formula & symmetry & system & method & theoretical direct band gap [eV] \\
\hline
orthorhombic KNbO₃ & - & +2% strain along the [100] axis, no transverse cell relaxation & HSE06@PBE & 4.775 \\
rhombohedral LuScO₃ & R3m & under uniaxial strain of -1.5% in the [0001] direction & GGA-PBEsol & 3.568 \\
α-CsPbI₃ & Pm3̄m & - & GW (G0W0@LDA) & 2.002 \\
orthorhombic Cd₃SeTe₂ & Imm2 & - & HSE06@PBE & 1.209 \\